{"formula": "ordered Si0.5Ge0.5", "sg": "P63/mmc", "xc": "r²SCAN", "remark": "doubtful: it includes the strain energy of another functional's geometry", "E − E(P-3m1) [meV/atom]": 439.2}
{"formula": "lithium silver fluoride (Li2AgF3)", "sg": "C2/m", "xc": "r²SCAN", "remark": "doubtful: it includes the strain energy of another functional's geometry", "E − E(P-3m1) [meV/atom]": 72.01}
{"formula": "ordered CdSe0.5Te0.5", "sg": "P3m1", "xc": "r²SCAN", "E − E(P-3m1) [meV/atom]": -134.2}
{"formula": "lanthanum oxide (La2O3)", "sg": "P6/mmm", "case": "starting from the P321 structure", "xc": "rSCAN", "remark": "doubtful: it includes the strain energy of another functional's geometry", "E − E(P-3m1) [meV/atom]": 262.9}